First-principles data

Compound  System  Theory  Remark  TS energy relative to separated reactants [eV]  Activation barrier from the adsorbed state [eV]  TS energy on the inhibited surface relative to that on the uninhibited surface, each at its best site [eV]
amorphous SiO2 with 4.1 OH/nm²  reaction O-H* + Ru(tmm)(CO)3 → O-Ru(CO)3(tmm·H)* (Ru(tmm)(CO)3 = tricarbonyl(trimethylenemethane)ruthenium) at a full inhibitor layer of 1,2,4-triazole (bound by triazole + OH* → C2H2N3* + H2O; 3.4 per nm²), 1.45 nm² supercell  optB88-vdW//r2SCAN+rVV10  not checked against measurements; an unconfirmed saddle; one patch of a glass that a learned potential made; the slab has a lower form  1.33  2.10  1.43